1. BaPbCdO2Br2 in Cm: revM06 theoretical smallest direct gap 5.471 eV
2. NaAg4Br5 in I4/mmm, fixed NaAg4Cl5 cell: PBEsol+D3(BJ) theoretical smallest direct gap 2.883 eV
3. chalcopyrite AgInTe2, at 1.5 GPa: HISS theoretical smallest direct gap 1.466 eV; vs experiment: AgInTe2 (I-42d) at ambient pressure: smallest direct gap 1.12 eV (300 K, absorption)
4. GaB2N2P in I-4m2, at 3 GPa: TM theoretical smallest direct gap 0.870 eV
5. B2Al4P3As3 in P3m1: HSE06 theoretical smallest direct gap 1.098 eV
6. Tl2Ga3P3S3 in Pm, fixed Tl2In3P3S3 cell: r2SCAN+SOC theoretical smallest direct gap 0.487 eV
7. SnTiSi2O7 in C2: LC-ωPBE theoretical smallest direct gap 7.781 eV
8. LiAgSc2S4 in I-4: DD-r2SCANH theoretical smallest direct gap 4.079 eV